{"formula": "In3Al2GaN6", "sg": "P31m", "xc": "rSCAN", "remark": "doubtful: it includes the strain energy of another functional's geometry", "E_mix (ref. InGaN2 and InAlN2, both P3m1) [meV atom⁻¹]": -1.623}